Computed values

crystal & space group & case & theory & remark & result \\
\hline
clean RuAl(110) surface & - & S atom (bonded to 2 Ru and Al of the surface) of adsorbed atomic S, surface coverage 1.00 nm⁻² & PBEsol ΔSCF on r2SCAN+rVV10 geometries & not checked against measurements & work-function-corrected S 2p3/2 binding energy shift vs. S with 2 bonded H neighbours in H$_{2}$S vapour (Φ of the adsorbate-free surface added) -3.91 eV \\
N on O's site in amorphous InGaZnO4 & - & at an O site originally bonded to Ga at 1.90 Å, Zn at 2.13 Å, In at 2.18 Å, In at 2.25 Å & DD-PBE0 & a learned potential made the glass; not checked against measurements, and a related check on crystals missed; a single hole may be bound too weakly; one site in one model & E$_{c}$ − ε(+/0) 1.40 eV; E$_{c}$ − ε(0/-) 1.40 eV; ε(+/0) − E$_{v}$ 2.13 eV; ε(0/-) − E$_{v}$ 2.13 eV \\
the gas-phase reaction WOCl4(PH3) → WOCl4 + PH3 & - & - & a collision-limit estimate on r2SCAN-D4//PBE0-D3(BJ) & not checked against measurements; at the collision or kT/h limit & log10 of the upper limit to the high-pressure-limit rate constant (s⁻¹) at 200 °C 13.0 \\
H interstitial in 1:4:1 (In:Ga:Zn) amorphous In-Ga-Zn oxide & - & simulation cell of 174 atoms, sample ID 4, Fermi level at the conduction band bottom, energies vs. ½H$_{2}$ & DD-PBE0 & a learned potential made the glass; the activation energy is too high, to judge by measurements & ΔE$_{f}$(min) + ΔE$_{m}$(long-range) for charge state +1 1.11 eV \\
fluorinated (010)-oriented beta-phase Ga$_{2}$O$_{3}$, fluorine areal density 11.6×10¹⁴ cm⁻² & - & reaction Ga* + 3 F* + 3 HBr(g) → Ga vacancy + GaBr3(g) + 3 HF(g) at a top Ga atom (originally bonded to 3 F and 2 O), 1.37 nm² supercell & HSE06-D3(BJ)//r2SCAN+rVV10 & r2SCAN+rVV10 missed its lab check on which materials etch; the surface is metastable, as it has a lower form & energy change of the overall reaction per etched atom 2.54 eV \\
BuOH adsorbed on TiN(111), with a full layer of O in the places of the next N, and H on one O in three & - & molecular adsorption, coverage 1.08 nm⁻² & r2SCAN+rVV10 & an idealized termination & net charge of the adsorbed species by Bader partitioning 0.04 e; work function shift upon adsorption 0.04 eV \\
baddeleyite-type HfO$_{2}$ & - & interstitial nitrogen atom adjacent to an interstitial hydrogen atom, charge +1, spin 1/2, about C1 symmetry, nucleus: Hf with 7 O at 2.07 to 2.29 Å and 1 N at 2.69 Å, 2.69 Å from the atom with the most spin & HSE06 & this charge is never the stable one; the isotropic part lacks core polarization & ¹⁷⁷Hf principal hyperfine coupling constant (smallest in magnitude) -5.61 MHz; principal component of A(¹⁷⁷Hf) with the second-largest magnitude -6.24 MHz; ¹⁷⁷Hf A-tensor eigenvalue of largest magnitude -6.68 MHz \\
SiH$_{3}$N(CH$_{3}$)$_{2}$* → N(CH$_{3}$)$_{2}$* + SiH$_{3}$* on Si-terminated C54-TiSi$_{2}$(111) & - & - & harmonic transition-state theory on optB88-vdW//rev-vdW-DF2 & the same calculation in rev-vdW-DF2 missed its lab check on barriers; only an estimate, as no saddle converged & log10 k$_{f}$(200 °C) in s⁻¹ 9.1; log10 k$_{f}$(300 °C) in s⁻¹ 9.7; log10 k$_{f}$(400 °C) in s⁻¹ 10.1; 300 °C reverse rate constant per site at unit coverages, log10(k/s⁻¹) 9.2; log10 of the probability of reaction per surface impingement from the gas at 300 °C -0.5 \\
amorphous gallium zinc oxide (1:2 Ga:Zn) with one O replaced by F & - & on the site of a host O formerly bound to Zn (1.96 Å), Zn (1.97 Å), Zn (1.99 Å) and Zn (2.00 Å) & HSE06 & a learned potential made the glass; not checked against measurements; one site in one model & E$_{c}$ − ε(+/-) -0.39 eV \\
gaseous BCl2I & - & name: dichloroiodoborane & B2GP-PLYP-D3(BJ)//ωB97X-D3(BJ) & not checked against measurements & VEA 0.17 eV; AEA 0.77 eV; negative-ion vertical detachment energy 1.82 eV \\
reaction TaCp(CO)4(g) + 3/2 [AlI3]2(g) + 5 H2(g) → Al3Ta(s) + CpH(g) + 4 CO(g) + 9 HI(g) & - & - & optB88-vdW//rev-vdW-DF2 & this method missed its lab check, putting depositions too far uphill & electronic energy of reaction 13.13 eV; Δ$_{r}$G at 200 °C, p$_{i}$ = 1 bar for every gas 8.06 eV; Δ$_{r}$G at 300 °C, p$_{i}$ = 1 bar for every gas 7.11 eV; Δ$_{r}$G at 400 °C, p$_{i}$ = 1 bar for every gas 6.17 eV \\
oxygen vacancy (V_O) close to the interface between amorphous HfO$_{2}$ and amorphous Al$_{2}$O$_{3}$ & - & d = 5.1 Å from interface 2 into a-Al$_{2}$O$_{3}$, local coordination 3 × Al & HSE06 & one site in one model; a metastable level; not converged with the cell's size; a lower structure may be missing; this method missed its lab check; includes rebonding & vertical charge transition level above the VBM of amorphous HfO$_{2}$ (charge +1 → +2) 0.78 eV; E(q = +2, geometry of q = +1) − E(q = +2, relaxed geometry) 2.84 eV; configuration-coordinate difference ΔQ between the +2 and +1 charge states 14.0 amu^½ Å \\
Cu2O & Pn-3m & Ru on Cu's site & r2SCAN with HSE06 band edges & spin-orbit coupling matters here, and is left out; less sure for a partly filled d or f shell & ε(+/0) − E$_{v}$ 1.00 eV; E$_{c}$ − ε(+/0) 1.03 eV; ε(0/-) − E$_{v}$ 1.74 eV; E$_{c}$ − ε(0/-) 0.29 eV \\
Mo-doped polar orthorhombic (Pca2_1) ZrO$_{2}$ with Mo on 6.25% of the cation sites and compensating vacancies on 3.12% of the cation sites & - & stress-free cell, one SQS of composition Zr$_{29}$Mo$_{2}$O$_{64}$, uniform +P to -P reversal, polar ↔ spacer layers & LDA & not checked against measurements & energy of the switched state relative to the initial state, with the dopant sites unchanged 7.9 meV per formula unit; ½ΔP on switching, c-axis component 59.6 μC/cm2 \\
a proton bound to O at the 180° domain wall on (11-20) in R3c LiNbO3 & - & the Y wall, charge +1, defect at (0.25, 0.625, 0.875) of the non-polar parent's rhombohedral cell, one defect per 82 Å² of wall & r2SCAN+rVV10 & not checked against measurements; the defect changes its form as the wall passes; uncorrected for its images' field, which can attract the wall & energy barrier for the domain wall to step through the defect in the easier direction 0.097 eV; barrier to the wall stepping through the defect in the less favorable direction 0.144 eV; largest overall uphill energy for the domain wall to get past the defect, easier of the two directions 0.625 eV; overall activation energy for the domain wall to cross the defect, harder direction 0.658 eV \\
pre-reaction complex of the gas-phase ligand exchange InCl$_{3}$ + Zn(C$_{2}$H$_{5}$)$_{2}$ → In(C$_{2}$H$_{5}$)Cl$_{2}$ + Zn(C$_{2}$H$_{5}$)Cl & - & singlet state & ωB97X-D3(BJ) & - & entropy with respect to the infinitely separated reactants (298 K, 1 bar) -172.6 J/(mol K); In···C separation in the additional bonding contact between the reactants 2.66 angstrom; order of the additional indium-carbon bond between the two reacting species from Mayer analysis 0.23; Σq_Hirshfeld (atoms of reactant 1) -0.02 e \\
polar orthorhombic (Pca21) ZrO$_{2}$ with Ce on 6.25% of the cation sites & - & (111) film, equibiaxial strain +1%, one SQS realization, cell contents Zr$_{30}$Ce$_{2}$O$_{64}$ & r2SCAN+rVV10 & - & mean BEC of Ce 5.52 e; mean BEC of Zr 5.40 e; mean BEC of O -2.71 e \\
pre-reaction complex of the gas-phase ligand exchange ZnCl$_{2}$ + Al(C$_{2}$H$_{5}$)$_{3}$ → Zn(C$_{2}$H$_{5}$)Cl + Al(C$_{2}$H$_{5}$)$_{2}$Cl & - & singlet state & ωB97X-D3(BJ) & - & entropy with respect to the infinitely separated reactants (298 K, 1 bar) -169.3 J/(mol K); d(Zn–C) of the shorter extra bond linking the two reactants 2.58 angstrom; Mayer bond order of the shorter additional Zn-C bond between the two reactants 0.18; zinc–carbon interatomic distance (longer additional reactant–reactant bond) 2.59 angstrom; Mayer bond order of the longer additional Zn-C bond between the two reactants 0.18; Σq_Hirshfeld (atoms of reactant 1) 0.09 e \\
gaseous ScS & - & name: scandium monosulfide & ωB97X-D3(BJ) & - & vibrational zero-point energy 0.038 eV; harmonic vibrational wavenumber 618 cm-1 \\
formation of the CO⁺/FeH$_{2}$⁻ ion pair in electron collisions with free FeH$_{2}$(CO) molecules & - & - & PBE0-D3(BJ)//ωB97X-D3(BJ) & not checked against measurements; a ground state's spin is unsure & thermochemical onset at 0 K 13.54 eV \\
bare Co(0001) & - & surface Co atom (bonded to 9 Co, and to 2 C and Mo of the adsorbate; 0.1 Å above the adsorbate-free surface's top heavy atom) beside reacted Mo(CO)6 (split into C5MoO5 (on Co) and CO (on Co)), coverage 1.19 per nm² & r2SCAN+rVV10 & other products may be lower & shortest Co–Co bond length 2.44 angstrom; max. Co-Co bond distance 2.61 angstrom; smallest r(Co–C) to the adsorbed species 2.04 angstrom; distance from Co to its farthest bonded C neighbour in the adsorbate 2.11 angstrom; interatomic distance of the Co-Mo bond (substrate to adsorbate) 2.60 angstrom \\
Mg-doped polar orthorhombic HfO$_{2}$ (Pca2₁) with Mg on 6.25% of cation sites and charge-compensating vacancies on 3.12% of O sites & - & unstressed, one Hf$_{30}$Mg$_{2}$O$_{62}$ SQS, uniform polarization inversion, SA-type oxygen displacement across the cation planes, Pbcm structure on the path & r2SCAN & the same calculation in r2SCAN+rVV10 missed its lab check; real films switch at far lower fields & E$_{c}$ (intrinsic, max. path slope, forward) 22.7 MV/cm; intrinsic E$_{c}$ from the steepest slope of the path (backward) 17.5 MV/cm \\
gas-phase reaction Co(guan)3 → Co(guan)2 + guan & - & guan: N,N'-diisopropyl-2-dimethylamidoguanidinato & a collision-limit estimate on PBE0-D3(BJ) & not checked against measurements; the functionals disagree widely; a ground state's spin is unsure; at the collision or kT/h limit & log10 of the upper limit to the high-pressure-limit rate constant (s⁻¹) at 200 °C 13.0; log10 of the upper limit to the high-pressure-limit rate constant (s⁻¹) at 300 °C 13.1; log10 of the upper limit to the high-pressure-limit rate constant (s⁻¹) at 400 °C 13.1 \\
gaseous ZnH(CF3)⁻ & - & doublet, anion of: hydrido(trifluoromethyl)zinc & ωB97X-D3(BJ) & - & vibrational zero-point energy 0.456 eV; lowest harmonic frequency 68 cm-1; highest harmonic vibrational frequency 1556 cm-1 \\